Simulation summary

Calculations on Ir$_{2}$AgZn$_{3}$ (#65) with SOGGA yield an enthalpy of formation of -0.1 eV per atom.
With r²SCAN, we obtain for RhAuSn$_{2}$ (#164) an enthalpy of formation of -0.3 eV per atom.